{"compound": "(101)-oriented α-cristobalite SiO2 with a single-silanol surface concentration of 4.9 × 10¹⁴ cm⁻²", "system": "C atom (in a molecule with no bond to the surface; bonded to H, 2 C and Hf; one of 5 alike) of intact adsorbed HfCp(NMe2)3, 0.61 nm⁻² coverage", "method": "r²SCAN+rVV10", "interatomic distance between bonded C and H atoms [Å]": 1.08, "C-C bond distance [Å]": 1.42, "interatomic distance between bonded C and Hf atoms [Å]": 2.53, "height above the topmost non-hydrogen atom of the adsorbate-free surface [Å]": 1.3}